Calculated properties

compound  symmetry  method  energy of formation [eV per atom]
BaHgSe2  Pmc21  B3LYP  -1.31